Calculated properties

Q: What does r2SCAN+rVV10 give for Cs8O3Br2 (space group C2/m)?
A: The calculated smallest direct band-gap energy Eg,dir is 1.33 eV.

Task: estimate the HSE result for Cr(C3H6O)2(SCN)2 (space group P-1).
Answer: calculated smallest direct band-gap energy Eg,dir 2.58 eV

Q: What does HSE give for SrCs2P2O7 (space group C2/c)?
A: The calculated smallest direct band-gap energy Eg,dir is 6.74 eV and the calculated Eg (with SOC) is 6.74 eV.

Q: What does HSE give for Li2RbBr3 (space group Immm)?
A: The calculated smallest direct band-gap energy Eg,dir is 5.51 eV and the calculated Eg (with SOC) is 5.44 eV.

Task: estimate the HSE result for BePbLi2O4 (space group I-4).
Answer: calculated smallest direct band-gap energy Eg,dir 3.10 eV, calculated Eg (with SOC) 3.10 eV and calculated smallest same-k valence-to-conduction gap with SOC 3.10 eV

Task: estimate the HSE result for WYN3 (space group R3c).
Answer: calculated smallest direct band-gap energy Eg,dir 2.60 eV, calculated Eg (with SOC) 2.34 eV and calculated smallest same-k valence-to-conduction gap with SOC 2.42 eV

Q: What does r2SCAN+U give for Na2RaCoV2O8 (space group P-3)?
A: The calculated smallest direct band-gap energy Eg,dir is 3.13 eV and the calculated Eg (with SOC) is 2.83 eV.

Task: estimate the HSE result for RaHoAgS3 (space group C2/m) (remark: 4f levels left out).
Answer: calculated smallest direct band-gap energy Eg,dir 2.02 eV, calculated Eg (with SOC) 1.95 eV and calculated smallest same-k valence-to-conduction gap with SOC 2.00 eV

Task: estimate the HSE result for RbK2AgO (space group P4/mmm).
Answer: calculated smallest direct band-gap energy Eg,dir 1.27 eV and calculated Eg (with SOC) 1.15 eV

Q: What does HSE give for K2HgSn (space group Cmcm)?
A: The calculated smallest direct band-gap energy Eg,dir is 0.54 eV, the calculated Eg (with SOC) is 0.26 eV and the calculated smallest same-k valence-to-conduction gap with SOC is 0.53 eV.

Q: What does HSE give for C12H20N6O8S2Zn (space group C2/m)?
A: The calculated smallest direct band-gap energy Eg,dir is 3.00 eV and the calculated Eg (with SOC) is 3.00 eV.

Task: estimate the HSE result for Am2ZnRaS5 (space group I4/mcm).
Answer: calculated smallest direct band-gap energy Eg,dir 1.30 eV